Calculated properties

Compound	Case	Method	Remark	Result
amorphous In-Zn oxide (In:Zn = 5:1)	O atom (neighbours In at 2.13 Å (which has 5 O), In at 2.14 Å (5 O), In at 2.25 Å (6 O), In at 2.37 Å (6 O)), defect-free, quenched sample 1, rearranged to a lower form, 1 eV broadening, energy scale calibrated to ZnO's measured peak	LAK with a full core hole on r2SCAN geometries	such values missed their lab check; a learned potential made the glass	O K-edge XANES onset energy at σ = 0.25 Mb 531.57 eV; center of mass of the O K-edge XAS spectrum between 528 and 548 eV 537.86 eV; energy position of peak 1 of 2 in the O K-edge X-ray absorption near-edge structure 533.5 eV; position of the 2nd of 2 oxygen K-edge absorption peaks 537.8 eV
amorphous In-Ga oxide (In:Ga = 1:2)	O atom (neighbours Ga at 1.83 Å (which has 4 O), Ga at 1.93 Å (5 O), In at 2.11 Å (5 O)), defect-free, quenched sample 7, 1 eV broadening, energy scale calibrated to ZnO's measured peak	r2SCAN with a full core hole	such values missed their lab check; a learned potential made the glass	O K-edge XANES onset energy at σ = 0.25 Mb 532.26 eV; center of mass of the O K-edge XAS spectrum between 528 and 548 eV 538.91 eV; energy position of peak 1 of 4 in the O K-edge X-ray absorption near-edge structure 534.3 eV; position of the 2nd of 4 oxygen K-edge absorption peaks 537.2 eV; O K-edge absorption peak energy (3rd of 4 peaks) 539.5 eV; energy of the 4th of 4 peaks in the oxygen K-edge X-ray absorption spectrum 545.3 eV